{"formula": "Pd2GeSi", "sg": "Pmn21", "case": "In substituting for Ge, 25% In", "xc": "DFT (PBEsol)", "density of states within about 0.4 eV of the Fermi energy [states/eV per atom]": 0.263}
{"formula": "Os2CsO6", "sg": "#141", "case": "Cl(O), 1 in 24", "xc": "PBE+rVV10L", "density of states within about 0.4 eV of the Fermi energy [states/eV per atom]": 0.542}